DFT results

Within rev-vdW-DF2, the reaction of adsorbed RuCl2(CO)3 with adsorbed AlH2 to form adsorbed RuCl(CO)3 and AlH2Cl on Ru(0001) (remark: this method missed its lab check; the barrier may be too low, as DFT didn't follow the whole path) is found to have a transition-state energy relative to the separately adsorbed reactants of 0.25 eV.

the reaction MoH2(EtCp)2* + O* → MoH2(EtCp)* + cyclo[C(CH2CH3)(O)CHCHCHCH]* on Mo(110) was studied in rev-vdW-DF2 (remark: this method missed its lab check; the saddle is only one stage's, and another may be higher; the barrier may be too low, as DFT didn't follow the whole path; DFT didn't follow the whole path), where its transition-state energy relative to the separately adsorbed reactants equals 1.97 eV.